{"compound": "VK2RbO4", "space_group": "Pnma", "method": "r2SCAN meta-GGA", "hole self-trapping energy [eV]": 0.62, "depth of the self-trapped hole's level [eV]": 1.51}
{"compound": "Sr5V3O13", "space_group": "P-6", "method": "r2SCAN meta-GGA", "hole self-trapping energy [eV]": 1.23, "depth of the self-trapped hole's level [eV]": 2.23}
{"compound": "ZnOHF", "space_group": "Pnma", "method": "r²SCAN+rVV10", "hole self-trapping energy [eV]": 0.51, "depth of the self-trapped hole's level [eV]": 1.65}
{"compound": "Ga3Sr3Ge2SbO14", "space_group": "P321", "method": "r2SCAN meta-GGA", "hole self-trapping energy [eV]": 0.86, "depth of the self-trapped hole's level [eV]": 2.23}
{"compound": "MoWPb2O8", "space_group": "I-4", "method": "r²SCAN+rVV10", "hole self-trapping energy [eV]": 0.22, "depth of the self-trapped hole's level [eV]": 0.88}
{"compound": "Be4ZnS5", "space_group": "Cmc21", "method": "r2SCAN meta-GGA", "remark": "no self-trapped carrier was found", "hole self-trapping energy [eV]": 0.00}
{"compound": "Ca3O5C", "space_group": "Pnma", "method": "r2SCAN meta-GGA", "hole self-trapping energy [eV]": 0.91, "depth of the self-trapped hole's level [eV]": 2.17}
{"compound": "β-WSnO4", "method": "r2SCAN meta-GGA", "hole self-trapping energy [eV]": 0.94, "depth of the self-trapped hole's level [eV]": 2.56}
{"compound": "CaZnN2H4F2", "space_group": "Cmcm", "method": "r2SCAN meta-GGA", "hole self-trapping energy [eV]": 0.92, "depth of the self-trapped hole's level [eV]": 2.37}
{"compound": "Mg2C3", "space_group": "C2/m", "method": "r2SCAN meta-GGA", "remark": "no self-trapped carrier was found", "hole self-trapping energy [eV]": 0.00}
{"compound": "HfSr2SiO6", "space_group": "Fm-3m", "method": "r2SCAN meta-GGA", "hole self-trapping energy [eV]": 0.25, "depth of the self-trapped hole's level [eV]": 1.16}
{"compound": "LiCa6LaTi8O24", "space_group": "Pm", "method": "r2SCAN meta-GGA", "hole self-trapping energy [eV]": 0.49, "depth of the self-trapped hole's level [eV]": 1.43}
{"compound": "La2Te3O12", "space_group": "C2/c", "method": "r2SCAN meta-GGA", "hole self-trapping energy [eV]": 1.15, "depth of the self-trapped hole's level [eV]": 3.00, "depth of the level of a hole self-trapped on O [eV]": 3.00}
{"compound": "chalcopyrite BeSiN2", "method": "r2SCAN meta-GGA", "hole self-trapping energy [eV]": 0.14, "depth of the self-trapped hole's level [eV]": 1.08}
{"compound": "VMgLiO4", "space_group": "Cmcm", "method": "r²SCAN+rVV10", "hole self-trapping energy [eV]": 0.45, "depth of the self-trapped hole's level [eV]": 1.61}
{"compound": "ZrTlCsF8", "space_group": "C2/c", "method": "r2SCAN meta-GGA", "hole self-trapping energy [eV]": 1.82, "depth of the self-trapped hole's level [eV]": 3.87}